Calculated properties

Q: What does r²SCAN give for Cd2Pt3O8 (#186)?
A: The volume is 12.9 Å³ per atom.

Q: What does r²SCAN give for Mg2InGa (#123)?
A: The magnetic moment is 0.00 Bohr magnetons per atom.

Task: estimate the r²SCAN result for NaTl3 (#221).
Answer: calculated density 9.44 g/cm³, E_compound − E_competing phases 8 meV per atom, cohesion energy 1.92 eV per atom and D(E_F) 0.56 per eV per atom

Task: estimate the HSE result for barium zinc pyrovanadate (#14).
Answer: calculated min. direct gap 4.72 eV

Q: What does phonons alone in r2SCAN, at 300 K give for MgPt5As (#123)?
A: The r2SCAN electron mean free path at 300 K is 13.5 nm.

Q: What does r²SCAN give for SrTl2P2 (R-3m)?
A: The calculated density is 6.64 g/cm³, the E_compound − E_competing phases is 96 meV per atom, the cohesion energy is 3.02 eV per atom and the D(E_F) is 0.02 per eV per atom.

Q: What does r²SCAN give for Pb2ThO4 (#123)?
A: The electron effective mass is 0.38 m₀.

Task: estimate the r2SCAN+rVV10 result for LiSCN (Cmcm).
Answer: magnetic moment 0.00 Bohr magnetons per atom

Q: What does r2SCAN with spin-orbit coupling give for Ag3TeI (Pc)?
A: The bandgap computed using r2SCAN with SOC is 1.29 eV.

Q: What does r²SCAN give for Mg2NiH4 (P-421c)?
A: The smallest principal value of the conduction-band effective mass tensor is 0.45 m₀, the effective electron mass m_n* in the direction of largest mass is 0.94 m₀, the electron density-of-states effective mass is 1.17 m₀, the splitting between the lowest and next conduction bands at the conduction band minimum is 0.00 eV, the closest approach in energy of the next band to the lowest conduction band in the vicinity of the CBM is 0.00 eV and the magnitude of the exchange splitting of the conduction band edge is 0.00 eV.

Task: estimate the r²SCAN result for NaAuTe (#51).
Answer: magnetic moment 0.00 Bohr magnetons per atom

Task: estimate the r²SCAN result for Cs5AgCl4 (#123).
Answer: magnetic moment 0.00 Bohr magnetons per atom